DFT results

We ran r2SCAN on interstitial C at the coincidence interface of RuAl(110) with O-terminated α-quartz SiO2(0001) (most stable interstitial site that displaces no host atom, one solute atom per 1.26 nm², matched at 10:6 surface cells, rotated by 0°, SiO2 strained by 1.1% and -1%) (remark: not checked against measurements; an idealized interface, with no sites tried inside the SiO2; the partner has distorted; may not be fully relaxed; the host has moments that may be an artifact; the interface was relaxed in a higher electronic state) and found that its interstitial segregation energy with respect to bulk RuAl (negative if segregation is exothermic) is -0.65 eV.
We ran optB86b-vdW on r2SCAN geometries on Nb migration by the vacancy mechanism in RuTi (Pm-3m) (on Ti's site, paired with a vacancy of Ti, rich limits set by the pure elements or spontaneous vacancies, ignoring other compounds) (remark: the same calculation in r2SCAN missed its lab check; diffusion in real samples may be far faster) and found that its activation energy of diffusion with equilibrium vacancies, Ru-rich is 4.71 eV and its activation energy of diffusion with equilibrium vacancies, Ti-rich is 6.24 eV.